First-principles data

Within RPBE + defect scattering theory, a zirconium self-interstitial (Zr_i) in ZrSi (zirconium monosilicide) [Cmcm, #63] (displacing one Si atom from its lattice site) (remark: not checked against measurements; may not be converged with the cell's size; less reliable, as a host atom has left its site) is found to have a Tr(Δρ0)/(3c) (c → 0) of 73.2 μΩ cm per at.%.
A vacancy on the silicon sublattice (VSi) in CaSi (calcium monosilicide) [Cmcm, #63] was studied in PBEsol + defect scattering theory (remark: not checked against measurements), where its Tr(Δρ0)/(3c) (c → 0) equals 43.6 μΩ cm per at.%.
Within LAK + defect scattering theory, a substitutional tin dopant (SnAg) in Ag (silver) [Fm-3m, #225] is found to have a residual resistivity per atomic percent in the dilute limit of 5.53 μΩ cm per at.%.
Oxygen in an interstitial position (O_i) in CaSi2 (calcium disilicide) [R-3m, #166] was studied in LAK + defect scattering theory (remark: not checked against measurements), where its Tr(Δρ0)/(3c) (c → 0) equals 26.7 μΩ cm per at.%.
A niobium-on-silicon substitution (NbSi) in CoSi (cobalt monosilicide) [P213, #198] was studied in PBEsol + defect scattering theory (remark: not checked against measurements; only the initial slope, as a whole at.% may add far less; may not be converged with the cell's size), where its residual resistivity per atomic percent in the dilute limit equals 80.4 μΩ cm per at.%.
Within RPBE + defect scattering theory, boron in an interstitial position (B_i) in RhSi (rhodium silicide) [Pnma, #62] (remark: not checked against measurements; only the initial slope, as a whole at.% may add far less; may not be converged with the cell's size) is found to have a Tr(Δρ0)/(3c) (c → 0) of 133 μΩ cm per at.%.
Te on W's site in W [Im-3m] was studied in LAK + defect scattering theory (remark: spin-orbit coupling would change it), where its residual resistivity per atomic percent in the dilute limit equals 9.58 μΩ cm per at.%.
Within r2SCAN + defect scattering theory, sulfur in an interstitial position (S_i) in Rh (rhodium) [Fm-3m, #225] is found to have a residual resistivity per atomic percent in the dilute limit of 3.83 μΩ cm per at.%.